Simulation summary

formula & space group & system & experimental value & theory & result \\
\hline
A15 triniobium tin & - & - & - & DFT (PBEsol) & electronic DOS in a window of about ±0.2 eV centered on the Fermi energy 1.492 states/eV per atom \\
dicobalt carbide (Co$_2$C) & P$\bar{3}$1m & cell parameters taken from Co$_2$N & - & r2SCAN meta-GGA & electronic DOS in a window of about ±0.2 eV centered on the Fermi energy 1.044 states/eV per atom \\
V$_5$InC$_2$ & Immm & - & - & BEEF-vdW & electronic DOS in a window of about ±0.2 eV centered on the Fermi energy 0.633 states/eV per atom \\
Cu6MgGe & P4/mmm & - & - & vdW-DF & electronic DOS in a window of about ±0.2 eV centered on the Fermi energy 0.310 states/eV per atom \\
Au$_3$AgPb$_4$ & R3m & - & - & DFT (PBEsol) & electronic DOS in a window of about ±0.2 eV centered on the Fermi energy 0.410 states/eV per atom \\
LaY$_2$Ni$_4$Zn$_2$ & C2/m & - & - & r2SCAN meta-GGA & electronic DOS in a window of about ±0.2 eV centered on the Fermi energy 0.659 states/eV per atom \\
Si$_5$CSn$_4$ & R3m & at a pressure of 6 GPa & - & DFT (PBEsol) & electronic DOS in a window of about ±0.2 eV centered on the Fermi energy 0.123 states/eV per atom \\
Nb$_5$Ir & C2/m & - & - & r2SCAN meta-GGA & electronic DOS in a window of about ±0.2 eV centered on the Fermi energy 0.550 states/eV per atom; G$_{VRH}$ 76.01 GPa; modulus of elasticity (Hill average) 203.4 GPa; Poisson's ratio (Hill) 0.338; speed of sound (longitudinal, polycrystalline) 5.435 km s⁻¹; v$_t$ (polycrystal) 2.687 km s⁻¹ \\
magnesium hydride (MgH$_2$) & Fm$\bar{3}$m & - & - & GAM & electronic DOS in a window of about ±0.2 eV centered on the Fermi energy 0.057 states/eV per atom; second-order elastic constant C$_{11}$ 149.1 GPa; second-order elastic constant C$_{12}$ 8.97 GPa; second-order elastic constant C$_{44}$ -0.23 GPa \\
Co$_7$Sn & Fm$\bar{3}$m & +2.4% strain applied along the [110] axis & - & DFT-LDA & electronic DOS in a window of about ±0.2 eV centered on the Fermi energy 1.386 states/eV per atom; spin polarization near the Fermi level -52.65 %; maximum site-projected spin moment 1.549 Bohr magnetons; magnetocrystalline anisotropy energy (MAE, easy axis positive) -0.002 meV atom⁻¹; K$_u$ -0.036 MJ/m³; orbital contribution to the magnetic moment of the most magnetic element 0.075 Bohr magnetons \\
LaCoZn$_3$ & Pm$\bar{3}$m & at a pressure of 15 GPa & - & optB88-vdW+SOC & electronic DOS in a window of about ±0.2 eV centered on the Fermi energy 0.751 states/eV per atom \\
MnTe2 & R-3m & - & MnTe2 (cubic, Pa-3): ordered moment = 5 μB (for Mn, 4.2 K) & LDA (VWN) & electronic DOS in a window of about ±0.2 eV centered on the Fermi energy 0.722 states/eV per atom; spin polarization near the Fermi level 0.35 %; maximum site-projected spin moment 3.172 Bohr magnetons \\
antiperovskite FeCo$_3$N & - & +2.4% strain applied along the [110] axis & - & rMGGAC & electronic DOS in a window of about ±0.2 eV centered on the Fermi energy 0.565 states/eV per atom; spin polarization near the Fermi level -81.80 %; maximum site-projected spin moment 3.293 Bohr magnetons \\
NbMo$_5$W$_3$ & Imm2 & - & - & LAK & electronic DOS in a window of about ±0.2 eV centered on the Fermi energy 0.415 states/eV per atom \\
Hf3S & P6322 & - & - & DFT (PBEsol) & electronic DOS in a window of about ±0.2 eV centered on the Fermi energy 0.535 states/eV per atom; G$_{VRH}$ 45.93 GPa; modulus of elasticity (Hill average) 123.7 GPa; second-order elastic constant C$_{11}$ 193.9 GPa; second-order elastic constant C$_{12}$ 97.65 GPa; second-order elastic constant C$_{13}$ 112.2 GPa \\
TbNiC$_2$ & Amm2 & - & - & MS-B86bl & electronic DOS in a window of about ±0.2 eV centered on the Fermi energy 0.885 states/eV per atom; avg. Fermi velocity v$_F$ 1.336 10⁵ m/s; spin polarization near the Fermi level -71.08 %; maximum site-projected spin moment 5.767 Bohr magnetons \\
Sr$_2$Zn$_4$Ga$_3$Sn & P$\bar{4}$m2 & at a pressure of 6 GPa & - & DFT-LDA & electronic DOS in a window of about ±0.2 eV centered on the Fermi energy 0.322 states/eV per atom \\
MnP-type NiSi & Pnma & +5.4% shear strain between [001] and [100] & - & OFR2 & electronic DOS in a window of about ±0.2 eV centered on the Fermi energy 0.276 states/eV per atom; energy difference ΔE with respect to the unstrained lattice 15.59 meV atom⁻¹; shear stress τ 7.719 GPa \\
MoAs2 & Cmc21 & at 3 GPa & - & HSE06 hybrid DFT & electronic DOS in a window of about ±0.2 eV centered on the Fermi energy 0.091 states/eV per atom \\
IrPtAg2Al4 & P4mm & +3% uniaxial strain along [100], other dimensions held & - & DFT-LDA & electronic DOS in a window of about ±0.2 eV centered on the Fermi energy 0.332 states/eV per atom \\
MnFe$_3$ & R$\bar{3}$m & - & - & DFT (PBEsol) & electronic DOS in a window of about ±0.2 eV centered on the Fermi energy 1.190 states/eV per atom; avg. Fermi velocity v$_F$ 2.746 10⁵ m/s; spin polarization near the Fermi level 48.43 %; maximum site-projected spin moment 1.988 Bohr magnetons \\
bcc niobium metal & - & - & - & sX-LDA & electronic DOS in a window of about ±0.2 eV centered on the Fermi energy 1.431 states/eV per atom; avg. Fermi velocity v$_F$ 6.174 10⁵ m/s \\
IrPd3 & Pm-3m & - & - & r2SCAN+rVV10 & electronic DOS in a window of about ±0.2 eV centered on the Fermi energy 1.262 states/eV per atom \\
VFeIr$_2$ & Pmmm & - & - & DFT-LDA & electronic DOS in a window of about ±0.2 eV centered on the Fermi energy 1.120 states/eV per atom; avg. Fermi velocity v$_F$ 3.137 10⁵ m/s; spin polarization near the Fermi level -9.16 %; maximum site-projected spin moment 2.302 Bohr magnetons \\
YAgPb & P63/mmc & - & - & HSE06 hybrid DFT & electronic DOS in a window of about ±0.2 eV centered on the Fermi energy 0.277 states/eV per atom; G$_{VRH}$ 38.33 GPa; modulus of elasticity (Hill average) 96.61 GPa; second-order elastic constant C$_{11}$ 139.3 GPa; second-order elastic constant C$_{12}$ 57.79 GPa; second-order elastic constant C$_{13}$ 37.54 GPa \\
TaZnAl$_2$ & I4/mmm & - & - & vdW-DF3-opt2 & electronic DOS in a window of about ±0.2 eV centered on the Fermi energy 0.404 states/eV per atom; avg. Fermi velocity v$_F$ 4.784 10⁵ m/s; G$_{VRH}$ 88.00 GPa; modulus of elasticity (Hill average) 217.0 GPa; second-order elastic constant C$_{11}$ 210.2 GPa; second-order elastic constant C$_{12}$ 135.8 GPa \\
La6In2SnGe & F222 & - & - & r2SCAN meta-GGA & electronic DOS in a window of about ±0.2 eV centered on the Fermi energy 0.777 states/eV per atom \\
ZrHfCu & P4/nmm & - & - & MS-PBEl & electronic DOS in a window of about ±0.2 eV centered on the Fermi energy 0.557 states/eV per atom \\
NiRu6Al & P4/mmm & on the lattice of NiCu6Al & - & WC & electronic DOS in a window of about ±0.2 eV centered on the Fermi energy 1.095 states/eV per atom \\
Mg2Pd6B & Fm-3m & +1.5% uniaxial strain along [110] & - & MS-PBEl & electronic DOS in a window of about ±0.2 eV centered on the Fermi energy 0.415 states/eV per atom; energy difference ΔE with respect to the unstrained lattice 1.519 meV atom⁻¹; stress along the uniaxial loading direction (positive for tension) 2.241 GPa \\
Hf$_2$PdNi$_3$Al$_2$ & P3m1 & - & - & HSE06 hybrid DFT & electronic DOS in a window of about ±0.2 eV centered on the Fermi energy 0.443 states/eV per atom \\
Nb$_2$VS$_2$Se$_4$ & P3m1 & - & - & r2SCAN+D3(BJ) & electronic DOS in a window of about ±0.2 eV centered on the Fermi energy 0.650 states/eV per atom; spin polarization near the Fermi level 11.30 %; maximum site-projected spin moment 1.192 Bohr magnetons \\